{"formula": "all-amorphous Al2O3-on-In3GaZn2O8 stack", "case": "O vacancy with added 2 H (charge +3; spin moment 1 μB; 1.9 Å into the amorphous In3GaZn2O8 from the interface; nearest its centre are O at 1.1 Å, H at 1.2 Å and H at 1.3 Å) in a stack", "xc": "PBEsol on HSE06 geometries", "remark": "atoms' shifts narrowly missed their lab check; one small model of the interface; includes a wider rearrangement of the stack; the passivant doesn't stay bonded at the defect", "In 3d ΔBE due to the defect (initial state, single atom, r = 2.8 Å from the defect centre) [eV]": 1.20, "In 3d ΔBE due to the defect (initial state, single atom, r = 3.2 Å from the defect centre) [eV]": 0.59, "In 3d ΔBE due to the defect (initial state, single atom, r = 3.4 Å from the defect centre) [eV]": 0.70, "O 1s ΔBE due to the defect (initial state, single atom, r = 3.4 Å from the defect centre) [eV]": 0.83, "O 1s ΔBE due to the defect (initial state, single atom, r = 3.5 Å from the defect centre) [eV]": 0.46, "Al 2p ΔBE due to the defect (initial state, single atom, r = 3.5 Å from the defect centre) [eV]": 0.49}
{"formula": "Al2O3 on the cation-terminated In0.5Ga0.5As(001) surface", "case": "As vacancy (charge +1; 7.9 Å into the In0.5Ga0.5As from the interface; nearest its centre are In at 2.1 Å, In at 2.1 Å and Ga at 3.0 Å) in a stack", "xc": "PBEsol on HSE06 geometries", "remark": "atoms' shifts narrowly missed their lab check; one small model of the interface; the alloy is an ordered stand-in", "initial-state contribution to the defect-induced In 3d binding-energy shift ΔEB, averaged over 2 atoms at a distance of 2.1 Å from the defect center [eV]": 0.21, "Ga 2p ΔBE due to the defect (initial state, single atom, r = 3.0 Å from the defect centre) [eV]": 0.57, "Ga 2p ΔBE due to the defect (initial state, single atom, r = 3.1 Å from the defect centre) [eV]": 0.62, "initial-state contribution to the defect-induced As 3d binding-energy shift ΔEB, averaged over 2 atoms at a distance of 3.9 Å from the defect center [eV]": 0.27, "initial-state contribution to the defect-induced As 3d binding-energy shift ΔEB, averaged over 3 atoms at a distance of 4.0 Å from the defect center [eV]": 0.35, "As 3d ΔBE due to the defect (initial state, single atom, r = 4.1 Å from the defect centre) [eV]": 0.28}
{"formula": "all-amorphous HfO2-on-InGaZnO4 stack", "case": "O vacancy (charge +2; 5.2 Å into the amorphous InGaZnO4 from the interface; nearest its centre are In at 2.1 Å, O at 2.2 Å and O at 2.4 Å) in a stack", "xc": "PBEsol on HSE06 geometries", "remark": "atoms' shifts narrowly missed their lab check; one small model of the interface; includes a wider rearrangement of the stack; atoms move off their sites", "In 3d ΔBE due to the defect (initial state, single atom, r = 2.1 Å from the defect centre) [eV]": 0.39, "O 1s ΔBE due to the defect (initial state, single atom, r = 2.2 Å from the defect centre) [eV]": 0.39, "O 1s ΔBE due to the defect (initial state, single atom, r = 2.4 Å from the defect centre) [eV]": 0.35, "Zn 2p ΔBE due to the defect (initial state, single atom, r = 2.6 Å from the defect centre) [eV]": 0.44, "In 3d ΔBE due to the defect (initial state, single atom, r = 2.6 Å from the defect centre) [eV]": 0.53, "O 1s ΔBE due to the defect (initial state, single atom, r = 2.6 Å from the defect centre) [eV]": -0.63}
{"formula": "amorphous HfO2 on amorphous In2O3", "case": "O vacancy with added NH (charge +4; 1.3 Å into the amorphous In2O3 from the interface; nearest its centre are O at 0.9 Å, H at 1.4 Å and N at 1.4 Å) in a stack", "xc": "PBEsol on HSE06 geometries", "remark": "atoms' shifts narrowly missed their lab check; one small model of the interface; includes a wider rearrangement of the stack; atoms move off their sites; the passivant doesn't stay bonded at the defect", "initial-state contribution to the defect-induced In 3d binding-energy shift ΔEB, averaged over 2 atoms at a distance of 3.3 Å from the defect center [eV]": 1.02, "O 1s ΔBE due to the defect (initial state, single atom, r = 3.3 Å from the defect centre) [eV]": 0.64, "Hf 4f ΔBE due to the defect (initial state, single atom, r = 3.3 Å from the defect centre) [eV]": 0.53, "defect-induced O 1s BE shift without final-state effects (one atom 3.4 Å from the defect center, lower signed value of the 2 site types there) [eV]": 0.56, "defect-induced O 1s BE shift without final-state effects (one atom 3.4 Å from the defect center, higher signed value of the 2 site types there) [eV]": 1.02, "In 3d ΔBE due to the defect (initial state, single atom, r = 3.5 Å from the defect centre) [eV]": 0.83}